Computed values

crystal & case & method & remark & bond dissociation energy at 0 K [eV] \\
\hline
gas-phase dissociation SnF4(NMe3) → SnF3(NMe3) + F & - & ωB97M-V//ωB97X-D3(BJ) & not checked against measurements & 4.79 \\
gas-phase dissociation SiMe(SH) → SiMe + SH & - & PBE0-D3(BJ)//ωB97X-D3(BJ) & not checked against measurements & 3.77 \\
the gas-phase dissociation TiCp(NH2)3 → Ti(NH2)3 + Cp & - & B2GP-PLYP-D3(BJ)//ωB97X-D3(BJ) & not checked against measurements & 3.58 \\
gas-phase dissociation SeH(OEt) → SeH + OEt & - & PBE0-D3(BJ)//ωB97X-D3(BJ) & not checked against measurements; a structure keeps a stray imaginary mode & 2.01 \\
bond scission in a free Rh(SiH$_{3}$) molecule yielding Rh and SiH$_{3}$ & - & ωB97M-V//ωB97X-D3(BJ) & not checked against measurements; a ground state's spin is unsure; an atom's spin-orbit lowering may be too small & 2.92 \\
the gas-phase dissociation C3H8 → iPr + H & parent molecule: propane & B2GP-PLYP-D3(BJ)//ωB97X-D3(BJ) & not checked against measurements & 4.06 \\
the gas-phase dissociation HfCl4(OMe2) → HfCl3(OMe2) + Cl & - & B2GP-PLYP-D3(BJ)//ωB97X-D3(BJ) & not checked against measurements & 5.18 \\
gas-phase dissociation GeH(NMe2) → Ge(NMe2) + H & - & ωB97M-V//ωB97X-D3(BJ) & not checked against measurements & 2.94 \\